Formula  Symmetry  Method  Result
K2PbSeS  P21/m  r2SCAN + spin-orbit coupling  spin splitting ΔEVB 0.00 meV; k-linear spin-splitting coefficient of the valence band 0.00 eV Å; conduction band spin-splitting energy 0.00 meV; spin-splitting strength α in the conduction band 0.00 eV Å
Mg2ZrTiN4  P2/m  r2SCAN + spin-orbit coupling  spin splitting ΔEVB 0.00 meV; k-linear spin-splitting coefficient of the valence band 0.00 eV Å; conduction band spin-splitting energy 0.00 meV; spin-splitting strength α in the conduction band 0.00 eV Å
C24H24N4O4Si  P-1  r2SCAN + spin-orbit coupling  spin splitting ΔEVB 0.00 meV; k-linear spin-splitting coefficient of the valence band 0.00 eV Å; conduction band spin-splitting energy 0.00 meV; spin-splitting strength α in the conduction band 0.00 eV Å
LiSbTeO6  P-31c, no. 163  r2SCAN + spin-orbit coupling  spin splitting ΔEVB 0.00 meV; k-linear spin-splitting coefficient of the valence band 0.00 eV Å; conduction band spin-splitting energy 0.00 meV; spin-splitting strength α in the conduction band 0.00 eV Å
K2NaBiBr6 (potassium sodium bismuth bromide)  P21/c, no. 14  r2SCAN + spin-orbit coupling  spin splitting ΔEVB 0.00 meV; k-linear spin-splitting coefficient of the valence band 0.00 eV Å; conduction band spin-splitting energy 0.00 meV; spin-splitting strength α in the conduction band 0.00 eV Å
SrIn2SnCl6 (strontium indium tin chloride)  R3, no. 146  r2SCAN + spin-orbit coupling  spin splitting ΔEVB 0.00 meV; conduction band spin-splitting energy 0.00 meV
NaLiTlSb  F-43m  r2SCAN + spin-orbit coupling  spin splitting ΔEVB 29 meV; k-linear spin-splitting coefficient of the valence band 1.6 eV Å; conduction band spin-splitting energy 41 meV; spin-splitting strength α in the conduction band 2.1 eV Å
AgAsO3  C2/c, no. 15  r2SCAN + spin-orbit coupling  spin splitting ΔEVB 0.00 meV; k-linear spin-splitting coefficient of the valence band 0.00 eV Å; conduction band spin-splitting energy 0.00 meV; spin-splitting strength α in the conduction band 0.00 eV Å